First-principles data

Within RPBE-D3//r2SCAN+rVV10, ZrCp(NMe2)3 adsorbed on hydroxylated monoclinic HfO2(-111), with 2.3 terminal OH and 2.3 bridging OH per nm² (molecularly adsorbed at 0.76 per nm²) (remark: not checked against measurements) is found to have an electronic adsorption energy ΔE_ads, exothermic negative of -1.33 eV.

A N substitutional on O in α-quartz SiO₂ (charge 0, spin 1/2, about C1 symmetry, nucleus: N with 2 Si at 1.70 to 1.71 Å, part of the defect and with the most spin) was studied in hybrid DFT (HSE06), where its nitrogen-14 hyperfine interaction tensor eigenvalue closest to zero equals -16.2 MHz, its principal component of A(¹⁴N) with the second-largest magnitude equals -17.1 MHz, its principal ¹⁴N hyperfine coupling constant of largest magnitude equals 103 MHz and its core contribution to A_iso(¹⁴N) equals -39.0 MHz.

Within r2SCAN with half a core hole, an O atom (neighbours In at 2.08 Å (which has 4 O), In at 2.19 Å (4 O), In at 2.24 Å (5 O), In at 2.29 Å (7 O); 2.55 Å from the defect) at an O vacancy (charge 0; the missing O was bonded to 3 In; nearest metals In at 1.8 Å, In at 1.8 Å, In at 2.5 Å, In at 3.4 Å and In at 3.7 Å) in amorphous In₂O₃ (remark: such values missed their lab check; a learned potential made the glass) is found to have an O K-edge XANES onset shift (same atom, with defect minus without) of -0.74 eV and a ΔE_centroid (O K-edge XAS, relative to the same atom without the defect) of -0.31 eV.

the gas-phase dissociative ionization e⁻ + dmae → (CH3)2NCH2CH2 + O⁺ + 2 e⁻ (parent molecule: 2-dimethylaminoethoxyl radical) was studied in CCSD(T)//ωB97X-D3(BJ) (remark: not checked against measurements), where its thermochemical threshold at 0 K equals 17.41 eV.